{"formula": "W₂Re₄BeB₂", "sg": "No. 60", "xc": "DFT-r2SCAN", "density [g/cm^3]": 17.69, "E_compound − E_competing phases [meV atom⁻¹]": 16, "cohesive energy per atom [eV atom⁻¹]": 7.20, "density of states at the Fermi level [per eV per atom]": 0.47}
{"formula": "AgAuP₂O₆", "sg": "No. 5", "xc": "DFT-PBE", "density [g/cm^3]": 3.56, "cohesive energy per atom [eV atom⁻¹]": 4.59}